Calculated properties

Within GGA-PBEsol, Mo diffusion along the Σ3 (111)[1-10] symmetric tilt grain boundary in bcc W (remark: the same calculation in r2SCAN missed its lab check) is found to have a diffusion barrier of the Mo_WV_W pair along [1-10] of 0.77 eV, a diffusion barrier of the Mo_WV_W pair along [11-2] of 0.77 eV, a molybdenum interstitial or interstitialcy migration barrier in the [1-10] direction of 1.62 eV and a molybdenum interstitial or interstitialcy migration barrier in the [11-2] direction of 1.62 eV.